First-principles data

Task: estimate the r2SCAN+D3(BJ) result for monoclinic ZrSn$_{2}$Te$_{6}$ (space group #12) (remark: doubtful: it relaxed to a cell whose proportions differ from the given one's by over 8%).
Answer: density of states within about 0.2 eV of the Fermi energy 0.442 states/eV per atom, G$_{VRH}$ 12.11 GPa, Young's modulus E in the Hill approximation 31.50 GPa and isotropic Poisson ratio (VRH) 0.300

Task: estimate the MACE-MPA-0 (machine-learned potential) result for tetragonal Zr$_{4}$AuGa (space group #97).
Answer: mean atomic volume 20.9 A^3/atom

Task: estimate the DFT-HSE06 result for triclinic Zn$_{4}$Al$_{3}$GaAs$_{4}$O$_{4}$ (space group #1).
Answer: ΔE$_{f}$ -1.04 eV per atom

Task: estimate the DFT-r2SCAN result for tetragonal KLi$_{2}$SbS$_{4}$ (space group #121) (+1.5% shear deformation between [110] and [001]).
Answer: theoretical smallest valence-to-conduction band gap at the same k-point 2.567 eV

Q: What does DFT (LDA) give for tetragonal TiAg$_{2}$ (space group #129)?
A: The density of states within about 0.2 eV of the Fermi energy is 0.548 states/eV per atom.

Q: What does r2SCAN+D3(BJ) give for orthorhombic InGaS$_{3}$ (space group #36) (biaxially strained by +0.75% in the (010) plane)?
A: The softest optical mode frequency at q = 0 (negative if unstable) is 43.36 cm⁻¹.

Task: estimate the DFT-r2SCAN result for GeSi2C3 (space group P3m1).
Answer: softest optical mode frequency at q = 0 (negative if unstable) 118.5 cm⁻¹, average high-frequency dielectric constant 6.899, orientationally averaged refractive index in the long-wavelength limit 2.627 and optical anisotropy Δn (n$_{e}$ − n$_{o}$) 0.048

Q: What does WC give for trigonal Cd$_{2}$Zn$_{2}$SeTe$_{3}$ (space group #156) (remark: doubtful: it includes the strain energy of another functional's geometry)?
A: The ΔE$_{f}$ is -0.39 eV per atom.

Q: What does DFT-HSE06 give for rhombohedral InGaZnO$_{4}$ (space group #160) (biaxially strained by -1% in the (0001) plane)?
A: The theoretical smallest valence-to-conduction band gap at the same k-point is 2.969 eV.
Measurements on unstrained InGaZnO4 (R-3m) find a band gap of 3.5 eV (single crystal).

Q: What does rSCAN give for PtAl (space group P3m1)?
A: The density of states within about 0.2 eV of the Fermi energy is 0.347 states/eV per atom.

Q: What does SCAN give for SrGe2Br6 (space group C2/m)?
A: The m$_{e}$* is 0.62 m_e.

Q: What does optPBE-vdW give for orthorhombic Ti$_{2}$VMoN$_{2}$ (space group #44)?
A: The density of states within about 0.2 eV of the Fermi energy is 0.773 states/eV per atom.

Task: estimate the r2SCAN+D3(BJ) result for triclinic Sc$_{2}$InAuO$_{6}$ (space group #2).
Answer: m$_{e}$* 2.23 m_e

Q: What does MACE-MPA-0 (machine-learned potential) give for rhombohedral MgSc$_{2}$HfO$_{6}$ (space group #146)?
A: The G$_{VRH}$ is 78.30 GPa, the Young's modulus E in the Hill approximation is 200.8 GPa, the elastic stiffness coefficient c$_{11}$ is 280.5 GPa, the elastic stiffness coefficient c$_{12}$ is 123.9 GPa, the elastic stiffness coefficient c$_{13}$ is 90.08 GPa and the elastic stiffness coefficient c$_{33}$ is 227.4 GPa.

Q: What does PBEsol on HSE06 bands with spin–orbit coupling give for rock-salt MgSe (space group #225)?
A: The electron mobility averaged over all directions at 300 K is 140.8 cm2/V·s, the μ$_{n}$ (∥ stress, 300 K) is 140.8 cm2/V·s, the mean electron mobility transverse to the applied stress at 300 K is 140.8 cm2/V·s, the 300 K hole mobility μ$_{p}$, avg. over crystal directions is 22.79 cm2/V·s, the μ$_{p}$ (∥ stress, 300 K) is 22.79 cm2/V·s and the average μ$_{h}$ normal to the stress axis at 300 K is 22.79 cm2/V·s.

Q: What does DFT-PBEsol give for tetragonal Ag$_{4}$In (space group #87)?
A: The theoretical energy gap is 0.00 eV.